Calculated properties

| Compound | Space group | Theory | Formation energy per atom [eV/atom] |
|---|---|---|---|
| Ni₄Pd₄Pt | #139 | DFT-r2SCAN | 0.00 |
| P4N4F8 | P21/c | r2SCAN+rVV10 | -1.96 |
| NiSc₂N₂ | #139 | DFT-r2SCAN | -1.61 |
| (XeF2)(IF5) | I4/m | r2SCAN+rVV10 | -1.41 |
| YRuZn2 | Pnma | DFT-r2SCAN | -0.34 |
| Y₅Ni₂Ga | #140 | DFT-r2SCAN | -0.37 |
| RhPdZnGa | #216 | DFT-r2SCAN | -0.63 |
| NdRuSn₃ | #223 | DFT-r2SCAN | -0.51 |
| Y₃Ni₂Ga₇ | #65 | DFT-r2SCAN | -0.67 |
| Li2MgNpS4 | P2/m | DFT-r2SCAN | -1.70 |
| PrYNBr₃ | #12 | r2SCAN+rVV10 | -2.11 |
| K₂SrZn₂O₄ | #12 | DFT-r2SCAN | -1.86 |
| Cs₂ZrGe₃O₉ | #176 | DFT-r2SCAN | -2.33 |
| Ga₂BiAs | #122 | r2SCAN+rVV10 | -0.19 |
| Au₃Ge₂Sb₂ | #2 | DFT-r2SCAN | 0.08 |
| La₆ZnSb₁₅ | #44 | r2SCAN+rVV10 | -0.87 |
| Sr₂IrPtSn₄ | #38 | DFT-r2SCAN | -0.70 |
| In₆Ge₂IrO₈ | #225 | DFT-r2SCAN | -1.43 |
| Sc₂FeAl₄Si₂ | #139 | DFT-r2SCAN | -0.48 |
| Y₂MgCBi | #123 | DFT-r2SCAN | -0.60 |
| Ca2MgAu4Si3 | P-4m2 | DFT-r2SCAN | -0.56 |
| SrRhSn | #129 | r2SCAN+rVV10 | -0.68 |
| La₆IrPt₂N | #14 | DFT-r2SCAN | -1.00 |
| La₂Co₂SnGeC | #8 | DFT-r2SCAN | -0.49 |
| CeNiGe | P63/mmc | DFT-r2SCAN | -0.75 |
| V₂CoPt | #123 | DFT-r2SCAN | -0.34 |
| KNiBr₄ | #2 | r2SCAN+U+rVV10 | -0.89 |
| AgNiTc₂O₈ | #12 | r2SCAN+U | -1.37 |
| Sr4AlBi4 | P42/nmc | r2SCAN+rVV10 | -0.89 |
| La₆Si₂C | #14 | DFT-r2SCAN | -0.47 |
| Sc3Zr3MnAs2 | P-62m | DFT-r2SCAN | -0.70 |
| BaInBi | #62 | r2SCAN+rVV10 | -0.70 |